DFT results

We ran rev-vdW-DF2 on AlH$_{2}$ on Al/Ni-terminated NiAl(110) and found that its closest Al(ads)–Ni(surf) contact is 2.35 Å, its minimum Al-Al bond length between adsorbate and surface is 2.82 Å, its closest H(ads)–Ni(surf) contact is 1.55 Å and its longest Al-H bond length in the adsorbate is 1.87 Å.